Computed values

Q: What does GGA-PBE give for Al₃Cu₂Ni (space group P4/mmm) (remark: doubtful: it includes the strain energy of another functional's geometry)?
A: The E_form is -0.34 eV/atom.